First-principles data

When orthorhombic WMo in Cmme (under biaxial strain of +2% in the (100) plane) is calculated with r2SCAN meta-GGA, the lattice constant a is 3.116 Å, the lattice constant b is 4.570 Å, the lattice constant c is 9.128 Å, the density is 14.30 g/cm³, the mean distance to the nearest neighbour is 2.762 Å and the shortest distance from Mo to its first shell of neighbours is 2.761 Å. When Nb2TiVO8 in C2/m is calculated with GGA-PBE, the lattice constant a is 9.477 Å, the lattice constant b is 6.022 Å, the lattice constant c is 4.742 Å, the density is 5.064 g/cm³, the mean distance to the nearest neighbour is 2.001 Å and the β of the conventional cell is 90.90 °.